{"formula": "In2Pd2Au", "sg": "I4mm", "xc": "HSE", "heat of formation [eV atom⁻¹]": -0.36}
{"formula": "FeCuSr2O3Se", "sg": "P4/nmm", "xc": "GGA-PBEsol", "heat of formation [eV atom⁻¹]": -1.84}
{"formula": "C8H21NO4Te", "sg": "P-1", "xc": "rVV10", "heat of formation [eV atom⁻¹]": -0.35}
{"formula": "Al2Cu4NiTi", "sg": "Pmmm", "xc": "HSE", "heat of formation [eV atom⁻¹]": -0.12}
{"formula": "Zn2SrK2S4", "sg": "C2/m", "xc": "vdW-DF2", "heat of formation [eV atom⁻¹]": -1.56}
{"formula": "BiPt16Sb", "sg": "C2/m", "xc": "SOGGA11", "heat of formation [eV atom⁻¹]": -0.06}
{"formula": "Sc2LaO4", "sg": "Cmcm", "xc": "r²SCAN", "heat of formation [eV atom⁻¹]": -3.60}
{"formula": "AuMg2CrN", "sg": "P4/mmm", "xc": "GGA-PBEsol", "remark": "not the ground state", "heat of formation [eV atom⁻¹]": -0.46}
{"formula": "C4H6Se", "sg": "C2/c", "xc": "vdW-DF-cx", "remark": "doubtful: it includes the strain energy of another functional's geometry", "heat of formation [eV atom⁻¹]": 0.14}
{"formula": "YLaSi2O7", "sg": "C2/m", "case": "ordered C2 structure with 67% unlike-atom pairs", "xc": "GGA-PBEsol", "heat of formation [eV atom⁻¹]": -3.31}
{"formula": "Sc3P2Bi", "sg": "P6_3/mmc", "xc": "GGA-PBEsol", "heat of formation [eV atom⁻¹]": -1.31}
{"formula": "Rh3Ni3Ru2Al8", "sg": "P4/mmm", "xc": "SCAN", "remark": "doubtful: it includes the strain energy of another functional's geometry", "heat of formation [eV atom⁻¹]": -1.02}
{"formula": "CdZn4Sc6Si", "sg": "Cmmm", "xc": "DFT-LDA", "remark": "doubtful: it includes the strain energy of another functional's geometry", "heat of formation [eV atom⁻¹]": -0.43}
{"formula": "MoNbBa2O6", "sg": "Fm-3m", "xc": "AM05", "remark": "not the ground state; doubtful: it includes the strain energy of another functional's geometry", "heat of formation [eV atom⁻¹]": -2.78}
{"formula": "MgSn3C4N8", "sg": "R-3m", "xc": "PET-MAD-S 1.6 (machine-learned potential)", "heat of formation [eV atom⁻¹]": -0.03}
{"formula": "Cu2Na4PSb", "sg": "Amm2", "xc": "HSE", "heat of formation [eV atom⁻¹]": -0.40}
{"formula": "TlGaFe6", "sg": "P4/mmm", "xc": "BEEF-vdW", "heat of formation [eV atom⁻¹]": 0.15}
{"formula": "VTaGe", "sg": "P-62m", "xc": "GGA-PBEsol", "heat of formation [eV atom⁻¹]": -0.39}
{"formula": "In3Cu3Pd2", "sg": "P-62m", "xc": "HSE", "remark": "doubtful: it includes the strain energy of another functional's geometry", "heat of formation [eV atom⁻¹]": -0.30}
{"formula": "Sn2Rh3Ba", "sg": "P6/mmm", "xc": "RPA@r²SCAN", "heat of formation [eV atom⁻¹]": -0.59}
{"formula": "GaSnBi2", "sg": "Fm-3m", "xc": "DFT-LDA", "heat of formation [eV atom⁻¹]": 0.16}
{"formula": "Al7Ir2Ca", "sg": "I4/mmm", "xc": "GGA-PBEsol", "heat of formation [eV atom⁻¹]": -0.51}
{"formula": "Sn2PtNiLa", "sg": "P4/nmm", "xc": "TM", "heat of formation [eV atom⁻¹]": -0.80}
{"formula": "Fe2La2SiGe3", "sg": "Cm", "xc": "r²SCAN", "heat of formation [eV atom⁻¹]": -0.48}